First-principles data

| Crystal | Space group | Case | Functional | Remark | Result |
|---|---|---|---|---|---|
| IrPtGeSi | Pmc2₁ | - | optB86b-vdW | - | density of states within about 0.2 eV of the Fermi level 0.149 states/eV per atom |
| CuZnAl₄ | I422 | (100)-oriented surface, 9.1-Å-thick slab | PBE+D3(BJ) | - | density of states within about 0.2 eV of the Fermi level 0.391 states/eV per atom |
| Ta3Ge2Si4 | C2 | (001) surface, 13.3 Å film | PBE | - | density of states within about 0.2 eV of the Fermi level 0.648 states/eV per atom |
| FeB | Pnma | (001)-oriented surface, 4.0-Å-thick slab | PBEsol | - | density of states within about 0.2 eV of the Fermi level 0.414 states/eV per atom; spin polarisation near the Fermi level -34.72 %; largest spin moment on one atom 2.299 μB |
| hexagonal close-packed Cd | - | (101̄1)-oriented surface, 7.1-Å-thick slab | PBE | doubtful: the cells may differ in a second way, such as a distortion that only some of them made, so their differences needn't come from the stated change | density of states within about 0.2 eV of the Fermi level 0.390 states/eV per atom |
| ZrVC₂ | R3̄m | - | PBEsol | - | density of states within about 0.2 eV of the Fermi level 0.435 states/eV per atom; mean Fermi velocity 4.066 10⁵ m/s |
| L12 Pt₃Cd | - | (111)-oriented surface, 4.6-Å-thick slab | r2SCAN | - | density of states within about 0.2 eV of the Fermi level 1.043 states/eV per atom |
| PbSi₂Ge₃ | I4̄m2 | (100)-oriented surface, 6.2-Å-thick slab | LDA | - | density of states within about 0.2 eV of the Fermi level 0.423 states/eV per atom |
| orthorhombic WP | - | - | r2SCAN | - | density of states within about 0.2 eV of the Fermi level 0.365 states/eV per atom |
| Pt | - | (001)-oriented surface, 9.9-Å-thick slab | revPBE | - | density of states within about 0.2 eV of the Fermi level 1.784 states/eV per atom |
| MoCo₂B₄ | - | thin film exposing the (001) face, around 12 angstroms thick, outermost cobalt swapped out for iron | PBEsol | - | density of states within about 0.2 eV of the Fermi level 0.351 states/eV per atom; spin polarisation near the Fermi level -15.24 %; largest spin moment on one atom 1.516 μB |
| GePbCSn | P3m1 | - | PBEsol | - | density of states within about 0.2 eV of the Fermi level 0.256 states/eV per atom; mean Fermi velocity 3.854 10⁵ m/s |
| TaMo₃N₄ | - | thin film exposing the (101̄0) face, around 7 angstroms thick, outermost nitrogen swapped out for carbon | LDA | - | density of states within about 0.2 eV of the Fermi level 0.520 states/eV per atom |
| hcp Cu | - | (112̄0)-oriented surface, 7.7-Å-thick slab | LDA | - | density of states within about 0.2 eV of the Fermi level 0.393 states/eV per atom |
| CeFeSi | - | thin film exposing the (100) face, ca. 8 Å thick, in the ordered crystal's own setting, outermost Si sites occupied by Al | PBE | - | density of states within about 0.2 eV of the Fermi level 1.310 states/eV per atom |
| Mo | - | (001)-oriented surface, 12.6-Å-thick slab | optB88-vdW | - | density of states within about 0.2 eV of the Fermi level 0.795 states/eV per atom |